Computed values

r2SCAN+U gives MgNiF4 (space group Cmmm) a volume per atom of 11.0 Å³/atom.
r2SCAN+rVV10 predicts that K2NiF4-type K2CoF4 (space group I4/mmm) has a volume per atom of 15.0 Å³/atom.